Q: What does PW91 give for Mn6IrCoN2 in Fm-3m?
A: The net spin moment is 1.30 μB/atom.

Q: What does DFT-PBE give for SrZrFe4 in F-43m (spins ferromagnetic)?
A: The net spin moment is 1.15 μB/atom.

Task: estimate the DFT-PBEsol result for Nb2ZrMoO8 in Pmm2 (+3% uniaxial strain along [010]) (remark: doubtful: the cells may be in different spin or electronic states, so their differences needn't come from the stated change).
Answer: net spin moment 0.15 μB/atom

Q: What does DFT-PBEsol give for RhNiAuZn in F-43m?
A: The net spin moment is 0.16 μB/atom.

Task: estimate the LAK result for Cr3Se4 in C2/m (on the lattice of Cr3Te4).
Answer: net spin moment 1.43 μB/atom

Q: What does revPBE give for Fe6SnPb2Si3 in P3m1?
A: The net spin moment is 0.59 μB/atom.

Q: What does DFT-PBEsol give for CdFeTe2 in P-4m2 (+3% biaxial strain in the (001) plane)?
A: The net spin moment is 0.00 μB/atom.

Q: What does PBE+U give for Mn2InCrO5 in P6_3/mmc?
A: The net spin moment is 1.44 μB/atom.

Task: estimate the PBE+U result for K4NaCrO4 in Pmmn.
Answer: net spin moment 0.30 μB/atom

Q: What does DFT (r2SCAN) give for MgMnGe2O6 in C2/c?
A: The net spin moment is 0.00 μB/atom.

Task: estimate the DFT (LDA) result for CdCrS2 in R3m.
Answer: net spin moment 1.00 μB/atom

Q: What does WC give for Ru3Co in Imm2?
A: The net spin moment is 0.10 μB/atom.